Calculated properties

formula & case & theory & remark & overall free-energy barrier ΔG‡ (25 °C, largest climb from the reactants or any earlier minimum) [kJ mol⁻¹] & log10 of the Eyring rate constant per bond (s⁻¹) at 25 °C and 1 M etchant & log10 k_Eyring (second order, per bond, k in L mol⁻¹ s⁻¹, dilute limit, 25 °C) \\
\hline
germanium–hydrogen bond cleavage by HF in aqueous media for germanium modeled as a GeH(GeH₃)₂–H cluster & 6 extra explicit H2O, [etchant] = 1 M, direct route, no adduct & ωB97M-V/SMD//B3LYP-D4 & this method missed its lab check; ωB97M-V's barriers for Ge and SiGe are far above those from measured etch rates & 136.9 & -11.2 & -11.2 \\